First-principles data

Crystal, Symmetry, Functional, E_above_hull [meV/atom], Crystal binding energy relative to isolated atoms [eV per atom], Crystal density [g/cm^3], Formation energy with SOC [eV per atom]
tetragonal AlAc2KO5, I4/mcm, r²SCAN, 43, 6.06, 6.92, -3.203